First-principles data

ZnGeFe4O8 in F-43m by PW91 (remark: doubtful: it includes the strain energy of another functional's geometry) -> alloy formation enthalpy from the Fd-3m parent compounds GeFe2O4 and ZnFe2O4 -33.45 meV per atom